DFT results

AgLiTaNbO6 in R3 by HSE06@PBE → calculated band-gap energy 4.5 eV
AlGa₂LuO₆ in R3 by r2SCAN → effective mass of electrons 0.32 m0
AlInN₂ in P3m1, at 10 GPa by PBE+D3(BJ) → atomic volume 12 Å^3/atom
GeSe₂, two-dimensional structure by PBEsol → lowest optical phonon frequency at Γ (imaginary shown as negative) 99.67 cm^-1
CrO₇RbV₂ in P2/c by PBE+U → formation energy -2.4 eV atom⁻¹
O₄TiZr in Cmmm, +1% biaxial strain in the (001) plane by PET-MAD-S 1.6 (machine-learned potential) → atomic volume 12 Å^3/atom
ScIn2AlO6 in R3 by SevenNet-l3i5 (machine-learned potential) → atomic volume 12 Å^3/atom
O₆Sn₂TiZr in Pmm2, -3% uniaxial strain along [010] by r2SCAN → calculated minimum vertical band gap 1.797 eV
AlCuSe₄Si in I-4 by PET-OMat-S (machine-learned potential) → lowest optical phonon frequency at Γ (imaginary shown as negative) 71.93 cm^-1
O₆PbSnTi₂ in P4/mmm by PBEsol → formation energy -2.3 eV atom⁻¹
LiNaClBr in R3m, +3% biaxial strain in the (0001) plane, other dimensions held by PBE (remark: without LO-TO splitting) → maximum zone-center phonon frequency (no LO-TO splitting) 268 cm^-1
O₈Ti₃Zr in P2/m by SevenNet-l3i5+D3(BJ) (machine-learned potential) → atomic volume 11 Å^3/atom